DFT results

Calculations on the beryllium cadmium oxide BeCdO2 (space group I-42d, tetragonal) (at a pressure of 1.5 GPa) with PBEsol yield a computed direct band gap of 1.514 eV. With r²SCAN, we obtain for WTiCAs (space group P-6m2, hexagonal) a heat of formation of -0.55 eV/atom. Calculations on AlTa2C MAX phase ((11-20) in-plane biaxial strain of -3%) with HSE06 (remark: without LO-TO splitting) yield an ω_max(Γ) of 750 1/cm. With HSE06, we obtain for Ga3AlN2Sb2 (space group Pmm2) a minimum optical phonon frequency ω_min at the Γ point (imaginary modes negative) of 44.57 1/cm. With PET-OMat-S (machine-learned potential), we obtain for NiCuAl (space group Imm2) (remark: without LO-TO splitting) an ω_max(Γ) of 302 1/cm. Calculations on Au5Cd (space group P-62m) with HSEsol yield an electronic DOS in a window of about ±0.2 eV centered on the Fermi energy of 0.231 states/eV per atom. With r²SCAN, we obtain for the Sr-Zn compound Sr4Zn (space group Pm-3m, cubic) (fixed Sr4Ag cell) an average nearest-neighbor distance of 3.404 angstrom and an average distance from the Zn site to its 6 nearest neighbors of 3.144 angstrom. With PBEsol, we obtain for the indium aluminum phosphide In3Al4P7 (space group R3m, rhombohedral) (uniaxial strain ε = +1.2% along [1-100]) a mean atomic volume of 22.6 Å^3/atom.